First-principles data

compound  space group  system  method  calculated band-gap energy [eV]
Mn₂FeRh₂CoAl₂  P4̄m2  -  AM05  0.00
Pt₃TaTeSe₇  Pm  -  rVV10  0.00
SrAuSn₂  Cmcm  +1% uniaxial strain parallel to [100]  DFT (r2SCAN)  0.00
LuVNO  P4/mmm  ε_biax = +4.5% in the (001) plane, all other strains zero  hybrid DFT (HSE06)  2.20